First-principles data

Within DFT (r2SCAN), ZnCd₂NiMg₂ in F222 is found to have a V/N of 17.8 Å3/atom.
MnZnSe2 in P3m1 (-0.8% biaxial strain in the (11-20) plane) was studied in BLYP, where its maximum local spin moment equals 4.294 μ_B, its ΔE vs. the undeformed cell equals 0.921 meV atom⁻¹ and its direction-averaged in-plane stress σip (positive for tension) equals -0.632 GPa.
Ni₃CoGe₂Si₂ in Pm (-2.25% biaxial strain parallel to (001)) was studied in DFT (PBE), where its DOS within ~0.2 eV of EF equals 0.319 states/eV per atom, its ΔE vs. the undeformed cell equals 11.50 meV atom⁻¹ and its direction-averaged in-plane stress σip (positive for tension) equals -6.417 GPa.
Y₂O₃ in R3̄c (-0.8% biaxial strain parallel to (112̄0)) was studied in DFT (PBE), where its perpendicular strain ε⊥ along the (112̄0) normal equals 0.659 %.
Within DFT (PBE), RuNiCo2 in R3m is found to have a V/N of 11.8 Å3/atom.
NiLaBN in P4/nmm (+2.4% biaxial (110) strain at constant perpendicular cell length) was studied in DFT (r2SCAN), where its computed energy gap equals 0.00 eV. Experiment gives unstrained NiLaBN (P4/nmm) a band gap of 0 eV (a metal, no gap).
Mo2N in I41/amd (-2.4% biaxial strain in the (001) plane) was studied in DFT (PBEsol), where its perpendicular strain ε⊥ along the (001) normal equals 2.403 %.
Within GW (G0W0 from PBEsol), ordered Sc₀.₂₅In₀.₅Al₀.₂₅N in P3m1 is found to have a computed energy gap of 1.73 eV.
Within DFT (PBEsol), VO₂ in I4/mmm (uniaxial strain ε = +1% along [001]) is found to have a DOS within ~0.4 eV of EF of 0.479 states/eV per atom, a spin polarization near the Fermi level of 53.36 %, a maximum local spin moment of 0.712 μ_B, a ΔE vs. the undeformed cell of 0.311 meV atom⁻¹ and a longitudinal stress in uniaxial tension (+) or compression (−) of 0.490 GPa.
Within AM05, AlCl₃ in R3̄c is found to have a second-order elastic constant C33 of 102.1 GPa and a second-order elastic constant C44 of 40.42 GPa.
Within DFT (PBE), Ir is found to have a DOS within ~0.2 eV of EF of 0.936 states/eV per atom, an average Fermi velocity of 7.770 10⁵ m/s, a Voigt–Reuss–Hill shear modulus of 222.6 GPa, a Hill-averaged Young's modulus of 551.3 GPa, a second-order elastic constant C11 of 592.6 GPa and a second-order elastic constant C12 of 230.8 GPa. In experiments on it, the shear modulus is 210 GPa (fcc, 293 K), the Young's modulus is 520 GPa (fcc), the C11 is 580 GPa (single crystal, 300 K) and the C12 is 242 GPa (fcc, 298 K).
Within GLLB-SC, Ga5AlP6 in C222 (-2.4% biaxial strain in the (001) plane) is found to have a conduction-band effective mass of 0.35 m_0.
Au₄LaKO₈ in I4̄ was studied in DFT (PBEsol), where its cell length a equals 6.210 Å, its unit cell dimension c equals 10.17 Å, its D_calc equals 9.262 g/cm³, its avg. NN distance rNN equals 2.089 Å, its shortest O–neighbor distance in the first coordination shell equals 2.001 Å and its distance from O to its farthest first-shell neighbor equals 2.011 Å.
GeSi7 in R3m (-1.5% uniaxial strain along [0001]) was studied in DFT (PBEsol), where its conduction-band effective mass equals 0.27 m_0.
Within DFT-LDA, WBaGe in P4/nmm is found to have a DOS within ~0.2 eV of EF of 0.462 states/eV per atom.
α-Ga2O3 in R-3c was studied in LAK, where its computed energy gap equals 3.88 eV. Measurements on it find a band gap of 5.1 eV (α, corundum).